First-principles data

| Formula | Symmetry | Method | Remark | Result |
|---|---|---|---|---|
| monoclinic C2H6N4O | P21/c | DFT-HSE06 | - | calculated minimum direct band gap 6.05 eV; calculated Eg (with SOC) 6.05 eV |
| tetragonal Ti2VNi9 intermetallic | P4/mmm | DFT-r2SCAN | - | ε2^inter(0.5 eV) 23; ε2^inter(0.75 eV) 24; ε2^inter(1 eV) 33; ε2^inter(1.25 eV) 46; ε2^inter(1.5 eV) 50; ε2^inter(2 eV) 50 |
| Mn5Rh6Zn | Immm | DFT-r2SCAN | - | heat of formation -0.43 eV/atom |
| hexagonal BaZn2Al3 intermetallic | P6/mmm | DFT-r2SCAN | - | hyperbolic spectral bandwidth Δ(ħω) 0.00 eV; ⟨ε2^inter⟩ (800–2500 nm) 37 |
| TlErF4 | Cmcm | DFT-r2SCAN | - | V/N 19.6 A^3/atom |
| La4Ti3O12 | P-1 | DFT-r2SCAN | - | ⟨V_Bader⟩(La) 18.5 Å3; ⟨V_Bader⟩(Ti) 7.9 Å3; ⟨V_Bader⟩(O) 14.7 Å3 |
| cubic TbMg3 intermetallic | Fm-3m | DFT-r2SCAN | - | elastic constant C11 63.5 GPa; elastic constant C12 32.5 GPa; elastic constant C44 46.5 GPa |
| C3H7NO5 | P21/c | DFT-HSE06 | - | calculated minimum direct band gap 6.59 eV; calculated Eg (with SOC) 6.57 eV |
| orthorhombic Rb5SbO4F2 | Amm2 | DFT-r2SCAN | - | effective mass of electrons along the crystallographic b axis 0.52 m0; electron effective mass along c 0.56 m0; electron effective mass along the a axis 0.59 m0 |
| monoclinic HfZr4Ru intermetallic | C2/m | DFT-r2SCAN | - | principal EFG component Vzz at the Hf site -6.96 ×10²¹ V/m²; EFG asymmetry parameter η at the Hf site 0.80; magnitude of the Hf quadrupole coupling constant 567 MHz; highest Hf NQR frequency 113 MHz; principal EFG component Vzz at the Ru site 6.14 ×10²¹ V/m²; EFG asymmetry parameter η at the Ru site 0.08 |
| BaMg3Pb2 | C2/m | DFT-r2SCAN | - | heat of formation -0.41 eV/atom |
| CsAgGa2Br8 | P-3 | DFT-HSE06 | - | calculated VBM–CBM gap 3.77 eV |
| orthorhombic LaPrZr2O7 (lanthanum praseodymium zirconium oxide) | Imma | DFT-HSE06 | 4f levels left out | calculated VBM–CBM gap 5.41 eV |
| tetragonal YAlSn2 intermetallic | P4/mmm | DFT-r2SCAN | - | yttrium 4d density of states at the Fermi energy per eV per yttrium atom 0.44; aluminum 3p density of states at the Fermi energy per eV per aluminum atom 0.24; tin 5s density of states at the Fermi energy per eV per tin atom 0.055; tin 5p density of states at the Fermi energy per eV per tin atom 0.29 |
| tetragonal Co2NiPtN (cobalt nickel platinum nitride) | P4/mmm | DFT-r2SCAN | - | perceptual lightness L* 80; CIELAB a* -2; CIE 1976 b* coordinate 10; metric chroma C*ab 10 |
| monoclinic CsNbS4 (cesium niobium sulfide) | C2/c | r2SCAN+rVV10 | - | VB1–VB2 splitting 0.03 eV |
| monoclinic C18H15IO2S | P21 | r2SCAN+rVV10 | - | formation energy relative to the convex hull 175 meV/atom; atomisation energy per atom 5.07 eV/atom; density ρ 1.81 g cm⁻³; SOC-corrected formation energy -0.097 eV/atom |
| Zr2ZnN | P63/mmc | DFT-r2SCAN | metallic, and in good metals electrons carry most of the heat | κe at 300 K (Wiedemann–Franz, PBEsol) 18 W m-1 K-1; B/G 1.69; longitudinal elastic wave velocity (vl) 6.06 km/s; transverse acoustic velocity 3.49 km/s; average sound velocity 3.87 km/s; characteristic Debye temperature Θ 455 K; minimum lattice thermal conductivity 1.1 W m-1 K-1 |
| ThOsSi3 | I4mm | DFT-r2SCAN | - | ε2^inter(3 eV) 18; ε2^inter(5 eV) 14 |
| monoclinic NiPd2As4 (nickel palladium arsenide) | C2/m | DFT-r2SCAN | - | first-neighbor distance r(Ni–As) 2.37 Å; first-neighbor distance r(Pd–As) 2.48 Å |
| orthorhombic Co2AgZn3 intermetallic | Cmmm | DFT-r2SCAN | - | heat of formation 0.04 eV/atom |
| orthorhombic MgWO4 (magnesium tungsten oxide) | Pbcn | DFT-r2SCAN | - | average electron effective mass 5.30 m0 |
| monoclinic Tm5Ru2O12 (thulium ruthenium oxide) | C2/m | DFT-r2SCAN | - | net magnetisation without the 4f contribution 0.00 μB per formula unit |
| orthorhombic Hf2FeCo2 intermetallic | Immm | DFT-r2SCAN | - | hafnium 5d density of states at the Fermi energy per eV per hafnium atom 0.73; iron 3d density of states at the Fermi energy per eV per iron atom 0.43; cobalt 3d density of states at the Fermi energy per eV per cobalt atom 0.72 |